Computed values

formula & system & functional & remark & mean optical permittivity \\
\hline
polar orthorhombic ZrO2 with Ce substituting for 25% of the cations & unstressed, disorder represented by a single Zr24Ce8O64 quasirandom cell & r²SCAN & not checked against measurements; the polar phase is strongly distorted & 5.51 \\